First-principles data

When the 13 O atoms (those within 4 Å of the defect) at interstitial H (charge -1; as H on metal; nearest metals In at 1.8 Å, Zn at 2.0 Å, Ga at 2.9 Å, Ga at 3.0 Å and Ga at 3.2 Å) in amorphous InGaZnO₄ is calculated with r2SCAN (remark: not checked against measurements; a learned potential made the glass; usually not the lowest form at this charge; includes a lasting rearrangement of the glass; without the cell's charged background, about 0.2 eV higher per unit of positive charge), the average initial-state O 1s core-level binding energy shift relative to the same atoms in the defect-free structure is 0.00 eV.